Calculated properties

[HSE06] mercury lead selenide (HgPbSe) [No. 156], on the lattice of HgSnSe: calculated band gap = 0.0 eV
[HSE06] In4Al3N7 [R3m], on the lattice of Sc4Al3N7: calculated band gap = 3.1 eV
[M06-SX] intermetallic Y2Pt4CdGa [No. 164]: calculated band gap = 0.0 eV
[PBEsol] Ruddlesden–Popper Sr3V2O7, +3.6% uniaxial strain along [100]: calculated band gap = 0.0 eV
[GW (G0W0 from r2SCAN)] ScSb3Se4Te2 [Cm]: calculated band gap = 1.0 eV
[r2SCAN] Bi2Sb4SeTe8 [Cm], +3.6% biaxial strain in the (001) plane: calculated band gap = 0.2 eV
[HSE06] intermetallic PdAgGa2 [No. 123]: calculated band gap = 0.0 eV
[PBEsol] Nb9AsO25 [P4/n], -3% uniaxial strain along [110]: calculated band gap = 2.3 eV
[OFR2] zinc chromium oxide (Zn3CrO6) [No. 146]: calculated band gap = 0.5 eV
[HSE06] Pb2Zn2SSe3 [R3m]: calculated band gap = 1.1 eV
[PBEsol] TiGeO4 [No. 82], +0.75% biaxial strain in the (001) plane: calculated band gap = 4.2 eV
[HSE06+D3(BJ)] GaS [Cmcm]: calculated band gap = 2.3 eV; vs lab value: GaS (phase not stated): band gap = 2.53 eV (single crystal, 298 K, indirect)
[LDA] Pt2PdNiSi4 [Pm]: calculated band gap = 0.0 eV
[SCAN+rVV10] yttrium scandium indium nitride (Y2Sc2InN5) [No. 44]: calculated band gap = 1.0 eV
[HSE06+D3] CBr4 [I-42m], at 2 GPa: calculated band gap = 3.8 eV
[SCAN0] barium magnesium phosphide (Ba2MgP2) [No. 36]: calculated band gap = 2.4 eV
[N12] Na2Lu2SbCl5 [No. 139], at 1 GPa: calculated band gap = 0.2 eV
[PBEsol+DMFT] intermetallic Fe3Ni5 [No. 123], at 3 GPa: calculated band gap = 0.0 eV
[rev-vdW-DF2] C2BiO3 [C2/m]: calculated band gap = 2.1 eV
[DD-RSH-CAM] Ga2Al2NP3 [No. 8]: calculated band gap = 1.2 eV
[OFR2] MgMnRu4Ga2 [P4/mmm], P4/mmm order with 100% unlike pairs: calculated band gap = 0.0 eV
[PBEsol+DMFT] Ca3ZrTiRuO9 [No. 38]: calculated band gap = 0.0 eV
[HSE06] intermetallic La2Au6Al [No. 164], +1.6% uniaxial strain along [0001], other dimensions held: calculated band gap = 0.0 eV
[PBEsol] Pb2Hg3S4Se [R3m], on the lattice of Pb2Cd3S4Se: calculated band gap = 0.0 eV
[rSCAN] wurtzite zinc monoxide [No. 186], +1.5% shear strain between [11-20] and [1-100]: calculated band gap = 1.2 eV; vs lab value: unstrained ZnO (P63mc): band gap = 3.2 eV (bulk)
[r2SCAN+rVV10] InGaSSe [No. 160], +0.8% biaxial strain in the (0001) plane: calculated band gap = 1.0 eV
[r2SCAN+rVV10] intermetallic Nb3Ru5Cu4 [No. 47]: calculated band gap = 0.0 eV
[r2SCAN] strontium calcium antimonide (SrCaSb) [No. 139]: calculated band gap = 0.4 eV
[HSE06] W2MoCo2Ni7 [C2/m], -4.5% biaxial strain in the (010) plane: calculated band gap = 0.0 eV
[LDA] intermetallic Y4AuAl3 [No. 25]: calculated band gap = 0.0 eV
[PBE0@PBE] hafnium tin oxide (HfSn3O8) [No. 65], -2.25% biaxial strain in the (100) plane: calculated band gap = 4.8 eV
[PBEsol] Sr2GaO3Br [P4/nmm], at 9 GPa: calculated band gap = 2.9 eV